DFT results

gas-phase reaction Ta(N(CH₃)₂)5 + Si₂H₆ → TaH(N(CH₃)₂)4 + CH₃N(CH₃)SiH₂SiH₃ by ωB97X-D3(BJ) -> d(Ta-N) for the reacting bond of reactant 1 2.02 Å, Mayer bond order of the reacting Ta-N bond in the first reactant 1.10, q_Hirshfeld(Ta) in the first reactant 0.73 e, reacting Si-H bond distance in reactant 2 1.49 Å, Mayer bond order of the reacting Si-H bond in the second reactant 0.95, Hirshfeld partial charge on Si at the reaction site of the second reactant 0.2 e
product complex of the gas-phase protolysis Ta((CH3)3CN)(N(CH3)2)3 + CH3OH → Ta((CH3)3CN)(N(CH3)2)2(CH3O) + HN(CH3)2, singlet by ωB97X-D3(BJ) -> Ta–N separation for the bond that undergoes scission in the reaction 2.40 Å, bond order (Mayer) of the Ta–N bond broken on going from reactants to products 0.34, H–O separation for the bond that undergoes scission in the reaction 2.50 Å, bond order (Mayer) of the H–O bond broken on going from reactants to products 0.00, r(Ta–O) for the bond made in the reaction 1.99 Å, Ta-O MBO (bond formed on reaction) 0.91